Q: What does HISS give for F on O's site next to a vacancy of Ga in beta-Ga2O3 (space group C2/m) (on the Ga site with 4 O neighbours at a mean 1.84 Å and the O site with 3 Ga neighbours at a mean 1.91 Å, net spin 3 μB at charge +1 and 2 μB at charge 0, in a metastable form at charge +1) (remark: the host also self-traps holes; such values missed their lab check)?
A: The vertical optical ionization energy, hole to the valence band, initial charge state +1 is 2.75 eV.

Q: What does HISS give for a pair made of an O vacancy and Sc at the Hf position in ordered Hf₀.₅Zr₀.₅O₂ (space group Pc) (O site, 2 Hf + 1 Zr neighbours at a mean 2.11 Å, net moment 1 μB at charge -2 and 0 μB at charge -3, metastable form at charge -2) (remark: the pair isn't bound at some charges; such values missed their lab check)?
A: The E_opt (vertical), electron photoionization to the conduction band from charge -3 is 1.55 eV.

Task: estimate the r2SCAN result for a pair made of F at the C position and antisite C on the Si sublattice in 4H-silicon carbide (Si_h–C_k site pair, total magnetization 1 μ_B (q = 0) and 0 μ_B (q = -1)) (remark: such energies were too low in their lab check).
Answer: E_opt (vertical), electron photoionization to the conduction band from charge -1 0.71 eV and Eem for hole capture at q = -1 (vertical, if radiative) 1.90 eV

Q: What does HSE06 give for Ti on Hf's site next to interstitial H in monoclinic HfO2 (space group P21/c) (net spin 1 μB at charge 0 and 0 μB at charge -1, in a metastable form at charge 0) (remark: one charge is never the lowest (negative U); a lower electronic state was found; such energies were too low in their lab check)?
A: The E_opt (vertical), electron photoionization to the conduction band from charge -1 is 4.59 eV.